First-principles data

P on the Mo site at the (114)[1-10] symmetric tilt grain boundary in C11b MoSi2, solute replacing Mo at 1.1 Å from the GB plane, coverage of 1 atom per 0.81 nm²
functional: r2SCAN
remark: not checked against measurements; the solute relaxes over 1 Å off that site
segregation energy from substitutional solution in the MoSi2 bulk (negative when the solute is bound): -1.74 eV

Cl substituting for Si at the coincidence interface of tetragonal MoSi2(110) with Si-terminated 3C-SiC(111), substituting for Si 1.0 Å from the interface plane, one solute atom per 0.71 nm², matched at 4:9 surface cells, rotated by 0.1°, SiC strained by -2% and -2.3%
functional: r2SCAN
remark: not checked against measurements; an idealized interface, with no sites tried inside the SiC
segregation energy from substitutional solution in the MoSi2 bulk (negative when the solute is bound): -2.72 eV

Cl in place of Si at the MoSi2(110) (tetragonal) / TiN(111) (N-terminated) coincidence interface, substituting for Si 1.1 Å from the interface plane, one solute atom per 0.71 nm², matched at 4:9 surface cells, rotated by 0.1°, TiN strained by 0.9% and 0.6%
functional: r2SCAN
remark: not checked against measurements; an idealized interface, with no sites tried inside the TiN; the solute relaxes over 1 Å off that site
segregation energy from substitutional solution in the MoSi2 bulk (negative when the solute is bound): -2.92 eV